* gaseous SnH3(SiH3), name: trihydrido(silyl)tin: PBE0-D3(BJ)//ωB97X-D3(BJ) (remark: not checked against measurements; the ion is at best metastable) adiabatic electron affinity 0.07 eV, anion vertical detachment energy 1.24 eV
* gaseous CuCp(C2Me2), name: (2-butyne)(cyclopentadienyl)copper: r²SCAN-D4//ωB97X-D3(BJ) (remark: not checked against measurements; the ion is at best metastable; a dipole-bound anion wouldn't show in this basis) adiabatic electron affinity 0.07 eV
* gaseous C7H7 (SMILES C1=CC2C=C[C]1C2): ωB97M-V//ωB97X-D3(BJ) (remark: not checked against measurements) adiabatic electron affinity 0.65 eV
* gaseous C7F8, name: octafluorotoluene: PBE0-D3(BJ)//ωB97X-D3(BJ) (remark: this method's mean absolute error is over its lab check's limit) adiabatic electron affinity 0.85 eV
* gaseous GeH(OH)3, name: trihydroxygermane: CCSD(T)//ωB97X-D3(BJ) (remark: not checked against measurements; the ion is at best metastable) adiabatic electron affinity -0.39 eV, anion vertical detachment energy 1.52 eV
* gaseous SiHClBrI, name: bromochloroiodosilane: CCSD(T)//ωB97X-D3(BJ) (remark: not checked against measurements) adiabatic electron affinity 1.05 eV, anion vertical detachment energy 2.56 eV
* gaseous HfMe(NMe2), name: (dimethylamido)(methyl)hafnium: ωB97M-V//ωB97X-D3(BJ) (remark: not checked against measurements; the spin-orbit correction may lower a closed shell slightly too much; more diffuse functions might bind the anion more) adiabatic electron affinity 0.10 eV
* gaseous S(NMe2), name: (dimethylamido)sulfur: ωB97M-V//ωB97X-D3(BJ) (remark: not checked against measurements) adiabatic electron affinity 1.16 eV
* gaseous CH2ClCH2Cl, name: 1,2-dichloroethane: B2GP-PLYP-D3(BJ)//ωB97X-D3(BJ) (remark: not checked against measurements) adiabatic electron affinity (the anion is in loosely held pieces) 0.54 eV, anion vertical detachment energy (the anion is in loosely held pieces) 3.49 eV
* gaseous Se(NHMe)2, name: bis(methylamido)selenium: CCSD(T)//ωB97X-D3(BJ) (remark: not checked against measurements; the ion is at best metastable) adiabatic electron affinity (the anion is in loosely held pieces) -0.23 eV, anion vertical detachment energy (the anion is in loosely held pieces) 2.12 eV
* gaseous Cu(NH3), name: amminecopper: B2GP-PLYP-D3(BJ)//ωB97X-D3(BJ) (remark: not checked against measurements; the ion is at best metastable) adiabatic electron affinity 0.31 eV, anion vertical detachment energy 0.35 eV
* gaseous SiH2BrI, name: bromoiodosilane: r²SCAN-D4//ωB97X-D3(BJ) (remark: not checked against measurements) adiabatic electron affinity 1.13 eV, anion vertical detachment energy 2.62 eV
* gaseous ZrCpMe, name: (cyclopentadienyl)(methyl)zirconium: PBE0-D3(BJ)//ωB97X-D3(BJ) (remark: not checked against measurements; a ground state's spin is unsure) adiabatic electron affinity 0.54 eV, anion vertical detachment energy 0.56 eV
* gaseous GaMe3(AsH3), name: (arsine)trimethylgallium: ωB97M-V//ωB97X-D3(BJ) (remark: not checked against measurements; the ion is at best metastable; a dipole-bound anion wouldn't show in this basis) adiabatic electron affinity -0.07 eV
* gaseous SnMe2(CH2SiMe3), name: dimethyl(trimethylsilylmethyl)tin: ωB97M-V//ωB97X-D3(BJ) (remark: not checked against measurements) adiabatic electron affinity 1.76 eV
* gaseous GeCl2(SMe), name: dichloro(methanethiolato)germanium: ωB97M-V//ωB97X-D3(BJ) (remark: not checked against measurements) adiabatic electron affinity 3.40 eV
* gaseous HfH(vinyl)2, name: hydridodivinylhafnium: ωB97M-V//ωB97X-D3(BJ) (remark: not checked against measurements) adiabatic electron affinity (the anion is rearranged) 0.62 eV
* gaseous Mo(CO), name: carbonylmolybdenum: PBE0-D3(BJ)//ωB97X-D3(BJ) (remark: not checked against measurements; a ground state's spin is unsure) adiabatic electron affinity 0.74 eV, anion vertical detachment energy 0.76 eV
* gaseous ZrBr2, name: zirconium dibromide: CCSD(T)//ωB97X-D3(BJ) (remark: not checked against measurements; a ground state's spin is unsure) adiabatic electron affinity 1.66 eV, anion vertical detachment energy 1.67 eV
* gaseous GaF2(OMe2), name: (dimethyl ether)difluorogallium: ωB97M-V//ωB97X-D3(BJ) (remark: not checked against measurements) adiabatic electron affinity (the anion is in loosely held pieces) 2.44 eV
* gaseous GeF3(NHMe2), name: (dimethylamine)trifluorogermanium: ωB97M-V//ωB97X-D3(BJ) (remark: not checked against measurements) adiabatic electron affinity (the anion is in loosely held pieces) 3.31 eV
* gaseous Co(CO)2(OH2), name: aquadicarbonylcobalt: ωB97M-V//ωB97X-D3(BJ) (remark: not checked against measurements; a ground state's spin is unsure; spin-contaminated) adiabatic electron affinity (the anion is in loosely held pieces) 0.78 eV
* gaseous Fe(OAc)2, name: bis(acetato)iron: B2GP-PLYP-D3(BJ)//ωB97X-D3(BJ) (remark: not checked against measurements; spin-contaminated) adiabatic electron affinity (the anion is rearranged) 0.70 eV, anion vertical detachment energy (the anion is rearranged) 1.88 eV
* gaseous AcOnBu, name: butyl acetate: r²SCAN-D4//ωB97X-D3(BJ) (remark: not checked against measurements; the ion is at best metastable) adiabatic electron affinity (the anion is in loosely held pieces) -0.01 eV
* gaseous SiCpF, name: (cyclopentadienyl)fluorosilicon: B2GP-PLYP-D3(BJ)//ωB97X-D3(BJ) (remark: not checked against measurements; the ion is at best metastable) adiabatic electron affinity (the anion is rearranged) 0.10 eV, anion vertical detachment energy (the anion is rearranged) 0.86 eV
* gaseous HfCp(OMe)3, name: (cyclopentadienyl)trimethoxohafnium: PBE0-D3(BJ)//ωB97X-D3(BJ) (remark: not checked against measurements; the ion is at best metastable) adiabatic electron affinity -0.80 eV, anion vertical detachment energy 0.78 eV
* gaseous ZrCp(OH)3, name: (cyclopentadienyl)trihydroxozirconium: B2GP-PLYP-D3(BJ)//ωB97X-D3(BJ) (remark: not checked against measurements; the ion is at best metastable) adiabatic electron affinity -0.50 eV, anion vertical detachment energy 0.77 eV
* gaseous FeI(CO)4, name: tetracarbonyliodoiron: ωB97M-V//ωB97X-D3(BJ) (remark: not checked against measurements; the double hybrid and the other functionals disagree) adiabatic electron affinity 2.40 eV
* gaseous SOCl2, name: thionyl chloride: B2GP-PLYP-D3(BJ)//ωB97X-D3(BJ) adiabatic electron affinity 2.51 eV
* gaseous AlMe2(CH2SiMe3), name: dimethyl(trimethylsilylmethyl)aluminium: PBE0-D3(BJ)//ωB97X-D3(BJ) (remark: not checked against measurements; the ion is at best metastable) adiabatic electron affinity 0.12 eV, anion vertical detachment energy 0.83 eV
* gaseous MoCp2(OMe)2, name: bis(cyclopentadienyl)dimethoxomolybdenum: r²SCAN-D4//ωB97X-D3(BJ) (remark: not checked against measurements; a ground state's spin is unsure) adiabatic electron affinity (the anion is rearranged) 0.77 eV, anion vertical detachment energy (the anion is rearranged) 1.71 eV
* gaseous InMe2(Me-amd), name: (N,N'-dimethylacetamidinato)dimethylindium: r²SCAN-D4//ωB97X-D3(BJ) (remark: not checked against measurements; the ion is at best metastable) adiabatic electron affinity (the anion is rearranged) -0.26 eV, anion vertical detachment energy (the anion is rearranged) 1.79 eV